DFT results

r2SCAN+rVV10//rev-vdW-DF2 run on C₂H₄ on Al/Ni-terminated NiAl(110) (remark: the same calculation in rev-vdW-DF2 missed its lab check) finished: chemisorption or physisorption energy (negative if bound) = -0.65 eV, formation energy referenced to gas-phase CH₄ and H₂ = 1.96 eV